YTl (space group P4/mmm), no spin
functional: r²SCAN
ΔH_f: -0.5 eV atom⁻¹

LiOsO₃ (space group No. 150)
functional: r²SCAN
net magnetic moment μ: 0.0 Bohr magnetons per atom

CsCaCl₃ (space group No. 194)
functional: r²SCAN+rVV10
V/N: 31 A^3/atom

V₄S₃Br₂ (space group No. 164)
functional: r²SCAN+rVV10
computed energy gap: 1.2 eV

CaCu(CO₃)₂ (space group No. 2)
functional: r²SCAN
V/N: 11 A^3/atom

KCuNpS₃ (space group No. 63)
functional: r²SCAN
incompressibility: 36 GPa

AgIn (space group Pmma)
functional: r²SCAN
computed energy gap: 0.0 eV

Ra₂ZrTiO₆ (space group No. 38)
functional: r²SCANh
net magnetic moment μ: 0.0 Bohr magnetons per atom

KMgI3 (space group R-3)
functional: r²SCAN+rVV10
crystal density: 3.76 g/cm^3
E_compound − E_competing phases: 50 meV atom⁻¹
cohesive energy per atom: 2.78 eV atom⁻¹

UVF₆ (space group No. 225)
functional: r²SCANh
V/N: 19 A^3/atom

Cr₄MnCoC₂ (space group No. 26)
functional: GGA-PBE
crystal density: 7.56 g/cm^3
cohesive energy per atom: 5.21 eV atom⁻¹
electronic density of states at the Fermi level N(E_F): 0.92 per eV per atom

CaW2O7 (space group R-3m)
functional: GGA-PBE
computed energy gap: 4.2 eV

β-MnS (space group F-43m)
functional: r²SCAN+rVV10
crystal density: 3.45 g/cm^3
E_compound − E_competing phases: -66 meV atom⁻¹
cohesive energy per atom: 4.37 eV atom⁻¹
experiment: density 3.265 g/cm³ (cubic, F-43m, theoretical (X-ray) density); MnS (Fm-3m): cohesive energy 4.03 eV per atom

LiSc4Mg5 (space group P4/mmm)
functional: GGA-PBE
V/N: 23 A^3/atom

MnCN₂ (space group No. 166)
functional: HSE
computed lowest direct bandgap: 3.95 eV
crystal density: 3.38 g/cm^3

NaMnF₅ (space group No. 4)
functional: r²SCAN+U
crystal density: 3.16 g/cm^3
E_compound − E_competing phases: 10 meV atom⁻¹